Relaxed structures from a DFT study of randomly placed Ru atoms on Ta sites in Ta (Im-3m); 3.0 per 100 lattice sites

They can include metastable forms, forms that only their symmetry keeps from distorting, and reference structures, such as a clean host or a free molecule. Many lattices were held, and may come from another functional. Learned potentials proposed many of the starting structures, and made any amorphous part.

A periodic cell (6 Ru and 194 Ta atoms), relaxed in PBEsol with the lattice free:
200
Lattice="-3.2586 -6.5219 -13.0481 3.246 -13.0595 6.535 -14.6907 -1.6494 4.9092" pbc="T T T"
Ta -4.875 -8.165 -11.425
Ta -6.527 -9.786 -9.78
Ta -3.261 -9.791 -9.786
Ta -6.533 -6.529 -9.784
Ta -3.25 -6.521 -9.788
Ta -8.187 -11.413 -8.185
Ta -14.65 -8.212 -8.165
Ta -11.465 -8.22 -8.172
Ta -8.193 -8.172 -8.161
Ta -4.893 -4.897 -8.155
Ta -1.636 -14.686 -8.147
Ta -4.914 -11.422 -8.14
Ta -1.636 -11.424 -8.133
Ta -4.907 -8.169 -8.143
Ta -6.547 -16.316 -6.516
Ta -3.287 -16.32 -6.518
Ta -13.059 -13.062 -6.518
Ta -3.285 -13.058 -6.516
Ta -9.78 -13.02 -6.497
Ta -6.578 -13.022 -6.493
Ta -16.307 -9.815 -6.522
Ta -13.061 -9.826 -6.484
Ta -9.792 -9.824 -6.506
Ta -6.581 -9.823 -6.496
Ta -3.273 -9.785 -6.514
Ta -13.044 -6.581 -6.535
Ta -9.819 -6.545 -6.538
Ta -6.544 -6.54 -6.523
Ta -3.263 -6.528 -6.517
Ta -4.929 -17.961 -4.881
Ta -1.642 -17.952 -4.886
Ta -8.17 -17.939 -4.864
Ta -14.685 -14.701 -4.875
Ta -11.414 -14.687 -4.875
Ta -8.172 -14.701 -4.879
Ta -4.926 -14.678 -4.881
Ta -1.653 -14.687 -4.883
Ta -14.696 -11.446 -4.871
Ta -11.45 -11.437 -4.877
Ru -8.176 -11.424 -4.886
Ta -4.887 -11.422 -4.894
Ta -1.63 -11.424 -4.883
Ta -14.679 -8.171 -4.888
Ta -11.418 -8.177 -4.883
Ta -4.917 -8.171 -4.885
Ta -8.181 -8.137 -4.889
Ta -1.625 -8.15 -4.871
Ta -8.176 -4.904 -4.896
Ta -4.905 -4.899 -4.883
Ta -1.614 -4.89 -4.876
Ta -9.762 -19.628 -3.273
Ta -6.582 -19.618 -3.27
Ta -9.795 -16.318 -3.267
Ta -0.001 -16.321 -3.255
Ta -9.77 -13.035 -3.269
Ta -6.579 -13.03 -3.27
Ta -9.77 -9.824 -3.275
Ta -6.574 -9.821 -3.28
Ta -16.296 -6.532 -3.255
Ta -13.043 -6.525 -3.264
Ta -9.809 -6.527 -3.254
Ta -6.541 -3.257 -3.26
Ta -3.268 -3.266 -3.259
Ta -13.039 -16.341 -3.234
Ta -6.553 -16.321 -3.239
Ta -3.291 -16.321 -3.245
Ta -13.041 -13.078 -3.232
Ta -3.287 -13.056 -3.245
Ta -0.002 -13.064 -3.249
Ta -16.317 -9.804 -3.237
Ta -13.047 -9.802 -3.232
Ta -3.278 -9.788 -3.248
Ta -6.547 -6.538 -3.249
Ta -3.271 -6.533 -3.249
Ta -4.927 -11.425 -1.654
Ta -14.684 -17.971 -1.607
Ta -8.202 -17.952 -1.608
Ta -4.937 -17.971 -1.627
Ta -11.383 -17.948 -1.592
Ta -14.679 -14.705 -1.604
Ta -11.386 -14.722 -1.59
Ta -8.19 -14.705 -1.597
Ta -4.932 -14.674 -1.62
Ta -1.652 -14.682 -1.616
Ta -14.681 -11.437 -1.599
Ta -11.414 -11.437 -1.61
Ta -8.162 -11.428 -1.585
Ta -1.652 -11.425 -1.614
Ta -14.681 -8.165 -1.605
Ta -11.41 -8.163 -1.612
Ta -8.165 -8.173 -1.612
Ta -4.923 -8.177 -1.618
Ta -1.642 -8.161 -1.614
Ta -14.672 -4.908 -1.608
Ta -11.406 -4.892 -1.603
Ta -8.172 -4.884 -1.603
Ta -4.931 -4.891 -1.613
Ta -1.66 -4.896 -1.623
Ta -1.633 -1.641 -1.628
Ta -13.04 -19.6 0.013
Ta -13.077 -16.341 0.02
Ru -9.795 -16.335 0.011
Ta -6.526 -16.325 0.001
Ta -3.277 -16.321 0.005
Ta -0.011 -16.321 0.015
Ta -13.049 -13.084 0.026
Ta -0.012 -13.063 0.011
Ta -9.792 -13.048 0.015
Ta -6.525 -13.04 0.03
Ta -3.316 -13.025 0.034
Ta -13.051 -9.789 0.031
Ta -9.801 -9.784 0.026
Ta -6.516 -9.825 0.04
Ta -3.311 -9.819 0.036
Ta -0.014 -9.79 0.007
Ta -13.04 -6.527 0.004
Ta -9.803 -6.517 0.042
Ta -6.559 -6.521 0.019
Ta -3.277 -6.532 0.005
Ta 0.027 -6.499 -0.02
Ta -3.272 -3.261 0.001
Ta 0.036 -3.299 -0.021
Ta -9.758 -3.238 0.047
Ta -6.574 -3.227 0.032
Ta -11.395 -17.94 1.615
Ta -8.198 -17.935 1.606
Ta -11.392 -14.739 1.623
Ta -8.191 -14.718 1.614
Ta -4.921 -14.717 1.627
Ta -1.659 -14.681 1.643
Ru -4.916 -11.429 1.639
Ta -1.626 -11.423 1.639
Ta -1.65 -8.16 1.629
Ta -4.917 -8.131 1.636
Ta -4.925 -4.873 1.626
Ta -1.634 -4.899 1.627
Ru -8.14 -1.617 1.617
Ta -4.878 -1.637 1.631
Ta 1.632 -14.699 1.656
Ta -14.688 -11.437 1.664
Ta -11.434 -11.444 1.654
Ta -8.195 -11.441 1.657
Ta -8.166 -8.176 1.652
Ta -14.658 -8.143 1.687
Ta -11.455 -8.137 1.683
Ta -14.65 -4.943 1.684
Ta -11.424 -4.911 1.714
Ta -8.219 -4.87 1.69
Ta -6.521 -13.048 3.246
Ta -3.316 -13.029 3.24
Ta -3.313 -9.822 3.241
Ta -6.577 -3.228 3.228
Ta -13.049 -16.338 3.282
Ta -9.784 -16.337 3.313
Ta -6.557 -16.322 3.263
Ta -13.054 -13.096 3.284
Ta -9.789 -13.083 3.283
Ta -0.024 -13.058 3.273
Ta -13.062 -9.834 3.285
Ta -9.8 -9.809 3.287
Ta -6.513 -9.831 3.253
Ta -0.02 -9.791 3.266
Ta -9.78 -6.566 3.287
Ru -13.051 -6.539 3.284
Ta -6.549 -6.517 3.277
Ta -3.286 -6.529 3.269
Ta -0.015 -6.536 3.265
Ta -13.071 -3.265 3.283
Ru -9.827 -3.317 3.304
Ta -11.415 -14.714 4.923
Ta -8.144 -14.701 4.928
Ta -4.919 -14.685 4.873
Ta -1.671 -14.684 4.903
Ta -8.149 -11.453 4.909
Ta -11.42 -11.447 4.916
Ta -4.914 -11.438 4.931
Ta -1.678 -11.437 4.906
Ta 1.62 -11.428 4.901
Ta -8.158 -8.168 4.906
Ta -4.914 -8.161 4.899
Ta -1.67 -8.164 4.897
Ta -11.459 -8.149 4.888
Ta -11.427 -4.919 4.867
Ta -8.201 -4.887 4.888
Ta -14.674 -1.654 4.907
Ta -0.024 -13.061 6.534
Ta -13.06 -9.808 6.539
Ta -9.791 -9.804 6.537
Ta -6.541 -9.8 6.523
Ta -9.775 -16.344 6.588
Ta -13.053 -13.079 6.552
Ta -9.777 -13.089 6.561
Ta -6.51 -13.102 6.57
Ta -3.316 -13.092 6.56
Ta -13.051 -6.54 6.564
Ta -8.132 -14.755 8.232
Ta -11.431 -14.715 8.192
Ta -8.146 -11.455 8.181
Ta -11.419 -11.445 8.176
Ta -9.768 -13.075 9.815

A periodic cell (6 Ru and 194 Ta atoms), relaxed in PBEsol with the lattice free:
200
Lattice="0.001 -6.5188 -13.059 -13.0488 -6.5158 3.2642 -6.5397 13.0572 -6.5386" pbc="T T T"
Ta -8.134 4.944 -17.934
Ta -16.333 0.011 -16.325
Ta -3.306 -0.019 -16.303
Ta -6.531 3.24 -16.34
Ta -13.06 3.283 -16.328
Ta -9.784 3.282 -16.336
Ru -6.534 6.536 -16.334
Ta -17.97 -1.599 -14.68
Ta -14.689 -1.632 -14.704
Ta -11.443 -1.628 -14.7
Ta -8.187 -1.629 -14.697
Ru -4.909 -1.625 -14.7
Ta -17.99 1.615 -14.674
Ta -14.691 1.635 -14.695
Ta -11.415 1.636 -14.7
Ta -8.151 1.629 -14.711
Ta -4.908 1.664 -14.703
Ta -11.422 4.906 -14.697
Ta -8.135 4.929 -14.732
Ta -4.938 4.94 -14.73
Ta -13.053 -6.494 -13.059
Ta -9.791 -6.486 -13.053
Ta -3.258 -6.505 -13.055
Ta -16.329 -3.245 -13.064
Ta -13.057 -3.248 -13.052
Ta -9.792 -3.244 -13.074
Ta -6.512 -3.221 -13.08
Ta -3.291 -3.228 -13.086
Ta -16.295 0.011 -13.07
Ta -13.034 0 -13.051
Ta -9.786 -0.003 -13.053
Ta -6.511 -0.028 -13.093
Ta -3.305 -0.019 -13.091
Ta -16.331 3.265 -13.074
Ta -13.046 3.269 -13.061
Ta -9.779 3.271 -13.074
Ta -6.533 3.271 -13.071
Ta -9.789 6.529 -13.072
Ta -6.537 9.782 -13.078
Ta -6.538 -6.489 -13.049
Ta -6.54 6.53 -13.033
Ta -17.981 1.614 -11.465
Ta -8.149 1.626 -11.468
Ta -14.666 -8.132 -11.429
Ta -11.414 -8.13 -11.427
Ta -8.162 -8.137 -11.427
Ta -4.888 -8.135 -11.43
Ta -14.697 -4.882 -11.422
Ta -4.897 -4.867 -11.437
Ta -1.61 -4.905 -11.412
Ta -11.399 -4.844 -11.396
Ta -8.183 -4.836 -11.404
Ta -14.688 -1.615 -11.426
Ta -11.384 -1.641 -11.385
Ta -8.175 -1.639 -11.402
Ta -4.913 -1.614 -11.402
Ta -1.641 -1.624 -11.441
Ta -14.682 1.638 -11.432
Ta -11.398 1.635 -11.407
Ta -4.912 1.629 -11.436
Ta -14.684 4.896 -11.431
Ta -11.415 4.892 -11.416
Ta -8.167 4.883 -11.416
Ta -4.91 4.897 -11.415
Ta -8.17 8.155 -11.428
Ta -13.055 -9.778 -9.791
Ta -9.792 -9.791 -9.782
Ta -13.05 -6.496 -9.789
Ta -9.784 -6.532 -9.794
Ta -6.542 -6.502 -9.797
Ta -3.284 -6.51 -9.796
Ta -6.503 -3.251 -9.801
Ta -3.247 -3.261 -9.801
Ta -16.341 -3.236 -9.803
Ta -13.078 -3.236 -9.79
Ru -9.79 -3.233 -9.798
Ta -16.33 0.016 -9.801
Ta -13.027 0.015 -9.783
Ta -6.565 0.03 -9.778
Ta -3.267 0.003 -9.806
Ta -9.75 0.062 -9.768
Ta -9.749 3.231 -9.765
Ta -6.56 3.234 -9.777
Ta -16.333 3.262 -9.807
Ta -13.033 3.263 -9.777
Ta -13.052 6.523 -9.79
Ta -9.799 6.505 -9.78
Ta -6.547 6.51 -9.782
Ta -6.533 9.792 -9.798
Ta -11.419 -8.143 -8.166
Ta -8.157 -8.144 -8.158
Ta -14.693 -4.873 -8.176
Ta -8.186 -4.859 -8.192
Ta -4.893 -4.883 -8.162
Ta -1.599 -4.923 -8.193
Ta -11.389 -4.84 -8.194
Ta -8.188 -1.669 -8.199
Ta -14.682 -1.599 -8.158
Ta -11.387 -1.613 -8.179
Ta -4.91 -1.616 -8.159
Ta -1.63 -1.625 -8.167
Ta -17.951 1.638 -8.158
Ta -14.691 1.637 -8.191
Ru -8.137 1.602 -8.194
Ta -4.874 1.636 -8.172
Ta -17.948 4.896 -8.17
Ta -14.688 4.887 -8.162
Ta -4.913 4.888 -8.172
Ta -11.429 8.166 -8.172
Ta -8.181 8.167 -8.159
Ta -4.936 8.15 -8.158
Ta -11.398 1.677 -8.114
Ta -11.408 4.865 -8.124
Ta -8.211 4.866 -8.119
Ta -9.756 0.04 -6.586
Ta -6.564 0.039 -6.576
Ta -6.565 3.227 -6.582
Ta -13.055 -9.749 -6.535
Ta -13.04 -6.493 -6.547
Ta -9.789 -6.506 -6.536
Ta -6.525 -6.518 -6.537
Ta -3.253 -3.266 -6.539
Ta -16.32 -3.241 -6.544
Ta -13.037 -3.232 -6.543
Ta -9.791 -3.244 -6.513
Ta -6.537 -3.246 -6.539
Ta -16.298 0.037 -6.504
Ta -3.272 0.01 -6.532
Ta -13.06 0.052 -6.519
Ta -16.307 3.239 -6.505
Ta -13.114 3.241 -6.503
Ru -9.831 3.297 -6.51
Ta -3.266 3.277 -6.531
Ta -16.325 6.528 -6.538
Ta -13.053 6.518 -6.535
Ta -6.548 6.504 -6.533
Ta -9.805 6.557 -6.528
Ta -9.794 9.815 -6.525
Ta -6.534 9.801 -6.525
Ta -11.413 -8.152 -4.9
Ta -14.671 -4.878 -4.904
Ta -11.42 -4.871 -4.906
Ta -8.152 -4.886 -4.904
Ta -4.895 -4.896 -4.898
Ta -14.68 -1.633 -4.908
Ta -11.421 -1.582 -4.92
Ta -8.167 -1.587 -4.925
Ta -4.908 -1.61 -4.914
Ta -1.636 -1.629 -4.902
Ru -14.686 1.642 -4.9
Ta -11.38 1.677 -4.936
Ta -8.191 1.69 -4.933
Ta -4.924 1.657 -4.912
Ta -1.646 1.655 -4.9
Ta -17.951 4.896 -4.901
Ta -14.698 4.923 -4.899
Ta -11.409 4.863 -4.931
Ta -8.191 4.868 -4.927
Ta -4.912 4.892 -4.944
Ta -4.898 8.144 -4.906
Ta -14.693 8.17 -4.905
Ta -11.43 8.166 -4.902
Ta -8.155 8.151 -4.896
Ta -13.044 -6.515 -3.269
Ta -9.779 -6.521 -3.265
Ta -3.267 -3.256 -3.266
Ta -13.047 -3.227 -3.271
Ta -9.791 -3.234 -3.267
Ta -6.531 -3.25 -3.276
Ta -16.3 0.034 -3.294
Ta -9.797 0.039 -3.293
Ta -6.542 0.031 -3.29
Ta -3.272 0.02 -3.272
Ta -13.082 0.053 -3.307
Ta -16.303 3.245 -3.289
Ta -13.088 3.242 -3.305
Ta -9.801 3.274 -3.254
Ta -6.523 3.296 -3.26
Ta -13.05 6.513 -3.281
Ta -9.792 6.515 -3.281
Ta -6.512 6.48 -3.254
Ta -3.307 3.303 -3.247
Ta -11.415 -4.876 -1.635
Ta -8.153 -4.887 -1.629
Ta -14.697 -1.601 -1.638
Ta -11.431 -1.594 -1.644
Ta -8.157 -1.601 -1.642
Ta -4.902 -1.62 -1.638
Ta -1.631 -1.626 -1.63
Ta -14.703 1.635 -1.605
Ta -11.438 1.649 -1.647
Ta -4.908 1.62 -1.64
Ta -8.159 1.656 -1.632
Ta -1.65 1.653 -1.634
Ta -13.053 -6.509 -0.012
Ta -13.059 -3.243 -0.004
Ta -9.787 -3.241 -0.005
Ta -6.523 -3.25 -0.001
Ta -11.419 -4.885 1.633
Ta -13.049 -6.513 3.239

A periodic cell (6 Ru and 194 Ta atoms), relaxed in PBEsol with the lattice free:
200
Lattice="0.0013 -6.5193 13.0449 -0.0008 -13.062 -6.534 16.3383 0.0002 0.0017" pbc="T T T"
Ta 8.149 -11.473 -4.879
Ta 11.412 -11.457 -4.889
Ta 1.652 -11.438 -4.899
Ta 4.915 -11.414 -4.893
Ta 14.697 -11.432 -4.896
Ta 0.007 -13.063 -3.277
Ta 3.312 -13.097 -3.307
Ta 6.529 -13.121 -3.271
Ta 13.04 -13.08 -3.271
Ta 0.008 -9.788 -3.271
Ta 3.275 -9.819 -3.268
Ta 6.52 -9.782 -3.271
Ta 9.788 -9.795 -3.27
Ta 13.051 -9.793 -3.268
Ru 3.284 -6.521 -3.26
Ta 16.321 -6.525 -3.259
Ta 9.739 -13.103 -3.226
Ta 1.644 -14.7 -1.657
Ta 11.39 -14.744 -1.693
Ta 11.405 -11.451 -1.651
Ta 1.647 -11.43 -1.654
Ta 4.911 -11.436 -1.654
Ta 8.147 -11.4 -1.652
Ta 1.672 -8.126 -1.666
Ta 4.882 -8.11 -1.674
Ta 8.157 -8.121 -1.656
Ta 1.689 -4.918 -1.654
Ta 4.908 -4.902 -1.661
Ta 11.4 -4.855 -1.66
Ta 8.196 -4.842 -1.654
Ta 4.888 -14.697 -1.628
Ru 8.129 -14.669 -1.628
Ta 14.706 -14.696 -1.649
Ta 14.695 -11.432 -1.646
Ta 14.701 -8.156 -1.639
Ta 11.415 -8.135 -1.648
Ta 14.705 -4.893 -1.628
Ta 6.569 -16.291 -0.05
Ta 6.562 -13.086 -0.055
Ta 9.754 -13.092 -0.053
Ta 9.748 -16.276 -0.049
Ta 3.273 -13.058 -0.018
Ta 13.045 -13.073 -0.027
Ta 16.336 -13.059 -0.017
Ta 0.008 -9.785 -0.02
Ta 3.274 -9.787 -0.025
Ta 6.526 -9.774 -0.032
Ta 9.793 -9.783 -0.026
Ta 13.058 -9.791 -0.017
Ta 0.015 -6.524 -0.017
Ta 3.291 -6.514 0.017
Ta 6.549 -6.493 -0.022
Ta 9.793 -6.494 -0.019
Ta 13.045 -6.505 -0.009
Ta 0.023 -3.273 -0.013
Ta 9.798 -3.266 0.001
Ta 13.052 -3.267 -0.004
Ta 3.329 -3.243 0.02
Ta 6.536 -3.245 0.025
Ta 6.524 -0.058 0.041
Ta 0.01 -0.003 0.003
Ta 3.319 -0.038 0.033
Ta 9.784 -0.032 0.02
Ta 13.041 -0.023 0.003
Ta 1.638 -14.691 1.615
Ta 4.911 -14.69 1.618
Ta 8.161 -14.684 1.65
Ta 11.411 -14.688 1.6
Ta 14.691 -14.692 1.614
Ta 1.636 -11.422 1.612
Ta 4.916 -11.429 1.598
Ta 8.164 -11.436 1.595
Ta 11.418 -11.439 1.602
Ta 14.695 -11.425 1.618
Ta 1.646 -8.157 1.618
Ta 4.917 -8.158 1.617
Ta 11.429 -8.159 1.611
Ta 14.699 -8.158 1.62
Ta 8.167 -8.147 1.607
Ta 1.663 -4.887 1.62
Ta 4.938 -4.909 1.626
Ta 14.709 -4.899 1.621
Ta 1.631 -1.641 1.624
Ru 4.939 -1.64 1.636
Ta 14.688 -1.636 1.627
Ta 8.194 -4.859 1.656
Ta 11.402 -4.87 1.654
Ta 8.22 -1.682 1.665
Ta 11.413 -1.668 1.66
Ta 13.057 -16.318 3.248
Ta 3.275 -13.057 3.248
Ta 9.8 -9.803 3.244
Ru 9.815 -3.297 3.243
Ta 3.312 -3.239 3.223
Ta -0.001 -16.32 3.257
Ta 3.277 -16.327 3.262
Ta 6.539 -16.322 3.264
Ta 9.798 -16.31 3.264
Ta 6.529 -13.056 3.257
Ta 9.797 -13.055 3.253
Ta 13.056 -13.056 3.254
Ta 16.334 -13.055 3.255
Ta 3.277 -9.79 3.254
Ta 6.537 -9.794 3.25
Ta 13.058 -9.793 3.258
Ta 16.336 -9.79 3.256
Ta 9.801 -6.563 3.261
Ta 0.008 -6.526 3.253
Ta 3.292 -6.517 3.265
Ta 6.563 -6.505 3.262
Ta 13.054 -6.525 3.257
Ta 0.021 -3.269 3.253
Ta 13.09 -3.274 3.254
Ta 6.543 -3.202 3.27
Ta 8.212 -4.865 4.842
Ta 1.654 -17.956 4.898
Ta 4.918 -17.967 4.9
Ta 8.157 -17.97 4.907
Ta 11.425 -17.955 4.898
Ta 14.699 -17.953 4.889
Ta 1.638 -14.687 4.894
Ta 4.915 -14.679 4.905
Ta 8.163 -14.678 4.911
Ta 11.418 -14.674 4.906
Ta 14.698 -14.684 4.893
Ta 1.637 -11.42 4.892
Ta 4.911 -11.421 4.899
Ta 8.161 -11.428 4.86
Ta 11.413 -11.424 4.906
Ta 14.694 -11.421 4.899
Ta 1.646 -8.158 4.894
Ta 4.929 -8.161 4.904
Ta 8.172 -8.176 4.905
Ta 11.419 -8.167 4.905
Ta 14.695 -8.16 4.895
Ta 1.656 -4.886 4.881
Ta 4.94 -4.875 4.881
Ta 11.398 -4.873 4.858
Ta 14.696 -4.896 4.887
Ta 0.011 -16.309 6.527
Ta 3.276 -16.312 6.53
Ta 6.526 -16.326 6.536
Ta 9.791 -16.326 6.533
Ta 13.059 -16.316 6.526
Ta 0.006 -13.051 6.53
Ta 3.271 -13.05 6.496
Ta 13.049 -13.038 6.537
Ta 0.009 -9.795 6.532
Ta 3.284 -9.793 6.528
Ta 13.042 -9.787 6.542
Ta 0.002 -6.526 6.523
Ta 3.294 -6.523 6.515
Ta 6.567 -6.524 6.517
Ta 9.796 -6.524 6.519
Ta 13.04 -6.525 6.523
Ta 0.002 -3.263 6.517
Ta 3.287 -3.264 6.515
Ta 13.041 -3.263 6.504
Ta 6.553 -13.022 6.56
Ta 9.759 -13.021 6.556
Ta 6.564 -9.826 6.553
Ta 9.752 -9.832 6.551
Ta 8.156 -14.707 8.146
Ru 8.126 -11.439 8.125
Ta 4.939 -8.172 8.146
Ta 4.931 -4.887 8.145
Ta 8.171 -4.871 8.134
Ta 11.417 -4.88 8.136
Ta 1.67 -14.651 8.182
Ta 11.41 -14.662 8.155
Ta 14.699 -14.677 8.153
Ta 4.88 -14.639 8.18
Ta 1.664 -11.444 8.185
Ta 4.855 -11.446 8.183
Ta 11.389 -11.363 8.199
Ta 14.713 -11.415 8.156
Ta 1.648 -8.158 8.157
Ta 8.214 -8.18 8.194
Ta 11.399 -8.174 8.186
Ta 14.699 -8.153 8.157
Ta 1.648 -4.89 8.156
Ta 14.693 -4.891 8.15
Ta 6.583 -12.999 9.747
Ta 9.76 -13.005 9.736
Ta 6.569 -9.83 9.744
Ta 13.035 -13.027 9.778
Ta 0.028 -9.791 9.791
Ta 3.279 -9.76 9.791
Ta 13.097 -9.778 9.789
Ru 9.823 -9.747 9.801
Ta 0.007 -6.524 9.791
Ta 3.292 -6.519 9.792
Ta 6.561 -6.542 9.785
Ta 9.799 -6.485 9.784
Ta 13.054 -6.525 9.786
Ta 1.665 -8.158 11.424
Ta 4.935 -8.169 11.388
Ta 8.193 -8.18 11.395
Ta 11.4 -8.177 11.389
Ta 14.708 -8.152 11.421
